{"compound": "CdHF", "space_group": "Fmmm, No. 69", "method": "r2SCAN + spin-orbit coupling", "valence spin splitting [meV]": 0.00, "valence spin splitting coefficient α [eV Å]": 0.00, "conduction spin splitting [meV]": 0.00, "conduction spin splitting coefficient α [eV Å]": 0.00}
{"compound": "Ac₂AsH₃", "space_group": "C2/m, No. 12", "method": "r2SCAN + spin-orbit coupling", "valence spin splitting [meV]": 0.00, "valence spin splitting coefficient α [eV Å]": 0.00, "conduction spin splitting [meV]": 0.00, "conduction spin splitting coefficient α [eV Å]": 0.00}
{"compound": "C₁₄H₂₄Ag₂F₄O₄S₄", "space_group": "P-1, No. 2", "method": "r2SCAN + spin-orbit coupling", "valence spin splitting [meV]": 0.00, "valence spin splitting coefficient α [eV Å]": 0.00, "conduction spin splitting [meV]": 0.00, "conduction spin splitting coefficient α [eV Å]": 0.00}
{"compound": "Rb₂CaHg₂Se₄", "space_group": "C2/m, No. 12", "method": "r2SCAN + spin-orbit coupling", "valence spin splitting [meV]": 0.00, "valence spin splitting coefficient α [eV Å]": 0.00, "conduction spin splitting [meV]": 0.00, "conduction spin splitting coefficient α [eV Å]": 0.00}
{"compound": "BaCuScTe₂S", "space_group": "Cmcm, No. 63", "method": "r2SCAN + spin-orbit coupling", "valence spin splitting [meV]": 0.00, "valence spin splitting coefficient α [eV Å]": 0.00, "conduction spin splitting [meV]": 0.00, "conduction spin splitting coefficient α [eV Å]": 0.00}
{"compound": "CdSbS₂Cl", "space_group": "Pnma, No. 62", "method": "r2SCAN + spin-orbit coupling", "valence spin splitting [meV]": 0.00, "valence spin splitting coefficient α [eV Å]": 0.00, "conduction spin splitting [meV]": 0.00, "conduction spin splitting coefficient α [eV Å]": 0.00}
{"compound": "C13HF9N2", "space_group": "P-1", "method": "r2SCAN + spin-orbit coupling", "valence spin splitting [meV]": 0.00, "valence spin splitting coefficient α [eV Å]": 0.00, "conduction spin splitting [meV]": 0.00, "conduction spin splitting coefficient α [eV Å]": 0.00}
{"compound": "BiIrS", "space_group": "Pca21", "method": "r2SCAN + spin-orbit coupling", "valence spin splitting [meV]": 220, "conduction spin splitting [meV]": 47, "conduction spin splitting coefficient α [eV Å]": 0.52}
{"compound": "RbBi", "space_group": "P2₁/c, No. 14", "method": "r2SCAN + spin-orbit coupling", "valence spin splitting [meV]": 0.00, "valence spin splitting coefficient α [eV Å]": 0.00, "conduction spin splitting [meV]": 0.00, "conduction spin splitting coefficient α [eV Å]": 0.00}
{"compound": "CsTlGeBr₂Cl₂", "space_group": "I4mm, No. 107", "method": "r2SCAN + spin-orbit coupling", "valence spin splitting [meV]": 0.00, "conduction spin splitting [meV]": 0.00, "conduction spin splitting coefficient α [eV Å]": 0.22}
{"compound": "K₄AsH", "space_group": "C2/c, No. 15", "method": "r2SCAN + spin-orbit coupling", "valence spin splitting [meV]": 0.00, "valence spin splitting coefficient α [eV Å]": 0.00, "conduction spin splitting [meV]": 0.00, "conduction spin splitting coefficient α [eV Å]": 0.00}
{"compound": "BaMgSnTe₃", "space_group": "P2₁/m, No. 11", "method": "r2SCAN + spin-orbit coupling", "valence spin splitting [meV]": 0.00, "valence spin splitting coefficient α [eV Å]": 0.00, "conduction spin splitting [meV]": 0.00, "conduction spin splitting coefficient α [eV Å]": 0.00}
{"compound": "C₁₈H₁₀S₂", "space_group": "P2₁/c, No. 14", "method": "r2SCAN + spin-orbit coupling", "valence spin splitting [meV]": 0.00, "valence spin splitting coefficient α [eV Å]": 0.00, "conduction spin splitting [meV]": 0.00, "conduction spin splitting coefficient α [eV Å]": 0.00}
{"compound": "C7H5KOS", "space_group": "C2/c", "method": "r2SCAN + spin-orbit coupling", "valence spin splitting [meV]": 0.00, "valence spin splitting coefficient α [eV Å]": 0.00, "conduction spin splitting [meV]": 0.00, "conduction spin splitting coefficient α [eV Å]": 0.00}
{"compound": "C₁₄H₁₀N₆", "space_group": "P-1, No. 2", "method": "r2SCAN + spin-orbit coupling", "valence spin splitting [meV]": 0.00, "valence spin splitting coefficient α [eV Å]": 0.00, "conduction spin splitting [meV]": 0.00, "conduction spin splitting coefficient α [eV Å]": 0.00}
{"compound": "BaAu₂Te₂S₆", "space_group": "P-1, No. 2", "method": "r2SCAN + spin-orbit coupling", "valence spin splitting [meV]": 0.00, "valence spin splitting coefficient α [eV Å]": 0.00, "conduction spin splitting [meV]": 0.00, "conduction spin splitting coefficient α [eV Å]": 0.00}